* bare (0001) surface of α-Al₂O₃, Al atom (bonded to O and 2 C, and to 3 O of the surface) of intact adsorbed AlMe2(OiPr), θ = 0.73 nm⁻²: PBEsol ΔSCF on r2SCAN+rVV10 geometries (remark: not checked against measurements; at best metastable, as a reacted form is lower) Al 2p3/2 BE shift from Al coordinated to O and 2 C in dimethylaluminum isopropoxide (DMAI) vapor 0.30 eV
* bare AlN(10-10), surface Al atom (bonded to 3 N, and to Cl of the adsorbate; level with the adsorbate-free surface's top heavy atom) beside reacted MoO2Cl2 (split into ClMoO2 (on Al and N) and Cl (on Al)), coverage 1.08 per nm²: r2SCAN ΔSCF on r2SCAN+rVV10 geometries (remark: its lab check passed, but had no case like this; other products may be lower) ΔBE(Al 2p3/2) vs. the substrate peak 0.74 eV, Al 2p3/2 XPS shift due to initial-state effects, measured from the substrate's own peak 0.64 eV, final-state term of ΔEB(Al 2p3/2) relative to the substrate peak 0.10 eV
* pristine RuAl (110) facet, surface Al atom (bonded to 6 Ru and 3 Al, and to O of the adsorbate; level with the adsorbate-free surface's top heavy atom; one of 2 alike) beside intact adsorbed acetone, θ = 1.00 nm⁻²: PBEsol ΔSCF on r2SCAN+rVV10 geometries (remark: its lab check passed, but had no case like this) ΔBE(Al 2p3/2) vs. the substrate peak 0.63 eV
* pristine NiAl (110) facet, surface Al atom (bonded to 6 Ni and 4 Al, and to O of the adsorbate; 0.1 Å above the adsorbate-free surface's top heavy atom; one of 2 alike) beside intact adsorbed W(CO)6, θ = 1.08 nm⁻²: PBEsol ΔSCF on r2SCAN+rVV10 geometries (remark: its lab check passed, but had no case like this; at best metastable, as a reacted form is lower) ΔBE(Al 2p3/2) vs. the substrate peak 0.53 eV